First-principles data

Q: What does DFT (LDA) give for a two-dimensional (2D) nanosheet of tungsten disulfide (two layers, parallel, S over S)?
A: The ionization potential is 5.81 eV.

Task: estimate the DFT (LDA) result for a sheet of MoSe2 (two layers, turned 180°, Se over Se).
Answer: ionization potential 5.57 eV

Task: estimate the DFT (LDA) result for a sheet of MoTe2 (two layers, turned 180°, Te over a hollow).
Answer: ionization potential 5.11 eV

Q: What does hybrid DFT (HSE06) give for a two-dimensional (2D) nanosheet of tin disulfide (two layers, parallel, S over S)?
A: The ionization potential is 7.34 eV.